Computed values

Compound & Space group & Case & Theory & Remark & Result \\
\hline
V2Co2Zn & P4/mbm & - & BEEF-vdW & doubtful: it includes the strain energy of another functional's geometry & formation energy -0.1 eV/atom \\
ferberite (FeWO4) & P2/c & (001) surface, 7.4 Å film & PBEsol & - & density of states within about 0.2 eV of the Fermi level 0.309 states/eV per atom; spin polarisation near the Fermi level -100 %; largest spin moment on one atom 3.392 μB \\
(110)-oriented Sc₃Zn₂In surface & P4/mmm & thickness t = 11.7 Å & PET-OMat-S (machine-learned potential) & - & surface energy 1.1 J/m2 \\
TiSn₂Pt₂Se₁₀ & C2/m & two-dimensional crystal, thickness of 2 layers & HISS & - & theoretical band gap 1.0 eV \\
(110)-oriented Fe₃Pt₂Pd surface & P4/mmm & thickness t = 7.6 Å & r2SCAN & - & work function 4.8 eV \\
(101̄0)-oriented MgAgCl₃ surface & P3̄1m & thickness t = 5.7 Å & r2SCAN & - & mean distance to the nearest neighbour 2.377 Å; distance between the film's outermost nuclei 4.598 Å; shortest distance between two atoms 2.308 Å \\
BaRhAl₆ & P4/mmm & point defect V_Ba (q = 0), 32-atom supercell, referenced to the pure elements & PBEsol & doubtful & formation energy 3.2 eV \\
Nb₆PtAl & Pm3̄ & - & BEEF-vdW & - & formation energy -0.3 eV/atom \\
Mg₄Co₃RhSi₂ & Amm2 & - & MACE-MPA-0 (machine-learned potential) & - & bulk modulus 101 GPa \\
CaRhPtGa2 & P4/nmm & (100) surface, 6.4 Å film & PBEsol & doubtful & density of states within about 0.2 eV of the Fermi level 0.366 states/eV per atom \\
Zr₂Pd₂Ag₂InAl & P4̄m2 & point defect V_In (q = 0), 32-atom host supercell & r2SCAN & doubtful: the result may have an error that comes from the set-up or the analysis & mean outward shift of the defect site's first shell of neighbours -0.047 Å \\
Tc2P3 & C2/m & neutral Tc vacancy (6-fold site), 30-atom cell & r2SCAN & - & mean outward shift of the defect site's first shell of neighbours -0.051 Å; largest shift of a host atom 0.154 Å \\
Ba₂MgZn₃Al₄ & P4̄m2 & - & HSE06 & - & density of states within about 0.4 eV of the Fermi level 0.434 states/eV per atom \\
Y₄AlSe₂ & P2₁/m & - & r2SCAN+SOC & - & density of states within about 0.4 eV of the Fermi level 0.644 states/eV per atom \\
(001)-oriented Nb₂NiGe₂ surface & C2/m & thickness t = 8.2 Å & vdW-DF3-opt1 & - & density of states within about 0.2 eV of the Fermi level 0.571 states/eV per atom \\
AgAu₅In₂ & C2 & - & r2SCAN & - & mean distance from Ag to its 12 nearest neighbours 2.962 Å; mean distance from Au to its 12 nearest neighbours 2.966 Å \\